1. LiNiBi (101) surface [Pnma]: r²SCAN (remark: on (101), next to Ni) TS energy for H2 bond scission calculated with the r2SCAN meta-GGA -0.22 eV, r2SCAN final-state (FS) energy of H2 split into neighbouring adsorbates -0.43 eV
2. ternary skutterudite Rh2Ge3Se3 (10-11) surface: r²SCAN (remark: may be polar) E_surf 0.9 J/m²
3. Y2Co2NiSi [Cmcm]: r²SCAN ΔEf -0.4 eV/atom
4. KAlSe2 [I4/mcm]: r²SCAN compression modulus 28 GPa
5. Zr16Si4C5N15 [P3m1]: r²SCAN calculated E_gap 0.0 eV
6. CaPd4Al (113) surface [P4/mmm]: r²SCAN E_surf 1.3 J/m²
7. Ra4CuAsS3 [P4/nmm], neutral S vacancy, S-rich: r²SCAN E_f 5.0 eV
8. VZn [P4/nmm]: r²SCAN total magnetic moment per atom 0.0 μB/atom
9. Cu2BeGeS4 [I-42m]: r²SCAN shear modulus μ 44 GPa, E-modulus 113 GPa
10. Sr2CdWO6 [P21/c]: HSE calculated minimum direct band gap 4.76 eV
11. Y2CF2 [P-3m1]: r2SCAN+D4 theoretical density 5.18 g/cm³
12. Ba2Gd5Sb5Te2 [I4/mmm], (001) surface: r²SCAN work function 2.5 eV
13. ScGa2AlO6 [Pna21]: PBE0 calculated E_gap 6.3 eV
14. CuAsTe [Pnma], (100) surface: PET-MAD MLIP molecular adsorption energy of H2 (MLIP-relaxed structures) -0.06 eV
15. TlYThTe4 [P2/m]: r2SCAN+rVV10 theoretical density 6.72 g/cm³, cohesive energy (E_coh) 4.57 eV/atom
16. PbAu8In7Se16 [P1]: HSEsol ΔEf -0.4 eV/atom
17. HgZn2Se3 (010) surface [Cc]: r²SCAN (remark: on (010), C next to Zn, H to Se) r2SCAN final-state (FS) energy of CH4 split into neighbouring adsorbates 1.64 eV
18. CoSn [P6/mmm], (11-20) surface: r²SCAN work function 4.1 eV
19. MnGa3Nb12O35F [P1]: r²SCAN shear modulus μ 57 GPa, E-modulus 143 GPa
20. LaCuOTe [P4/nmm]: r²SCAN total magnetic moment per atom 0.0 μB/atom
21. Li2Y3Au3 [P63/mcm]: r²SCAN theoretical density 8.14 g/cm³, formation energy with respect to competing phases 34 meV per atom, cohesive energy (E_coh) 3.92 eV/atom, D(EF) 0.75 per eV per atom
22. Be2GaPN4 [I-42m]: HSE HSE06 Fermi surface complexity factor for electrons 1, minimum eigenvalue of the electron effective mass tensor at the HSE06 level 0.32 m0, maximum eigenvalue of the electron effective mass tensor at the HSE06 level 0.51 m0, min[E_CB2(k) − E_CB1(k)] for k near the CBM (HSE06) 1.67 eV, assured electron complexity factor (HSE06) 1, assured HSE06 electron DOS effective mass 0.37 m0
23. BiIn2O3F3 [P-1]: r²SCAN compression modulus 110 GPa
24. Li3PtAg5Sn3 [P3m1], (0001) surface, slab: large: RPBE RPBE-calculated hydrogen adsorption energy ΔE_H* -0.16 eV, RPBE-calculated sulfur adsorption energy ΔE_S* -0.89 eV, difference in energy of adsorption (H minus S) at the GGA-RPBE level 0.73 eV
25. Ta2O5 [I4/mmm]: HSE calculated E_gap 2.6 eV [observed: Ta2O5 (phase not stated): band gap 4.1 eV (approximate value)]
26. NaSi6N4 [P1]: HSE calculated minimum direct band gap 1.80 eV
27. AgZn6Al17O32 [P-42m], neutral O vacancy, O-rich growth conditions: r²SCAN E_f 4.5 eV
28. InGa2F9 [P321]: r²SCAN ΔEf -2.8 eV/atom
29. InGaAs2 [F-43m]: r2SCAN+rVV10 volume per atom 25 Å³/atom
30. Fe3AlSi2 [P4/mmm]: r²SCAN ΔEf -0.3 eV/atom
31. K3NaMg6Sn2O12 [C2/m]: r2SCAN+rVV10 volume per atom 11 Å³/atom
32. Y2ZrO4F2 [P-3m1]: r2SCAN+rVV10, harmonic r2SCAN frequency of the lowest optical mode at Γ (negative values denote imaginary frequencies) 107 cm^-1, highest zone-centre mode frequency from r²SCAN, neglecting LO–TO splitting 599 cm^-1, lowest wavenumber of the cell-doubling phonons calculated with r2SCAN (negative if imaginary) -30 cm^-1, softest unstable phonon frequency calculated with the r2SCAN functional (negative, or 0 if there is none) -30 cm^-1, maximum phonon frequency (r2SCAN) 645 cm^-1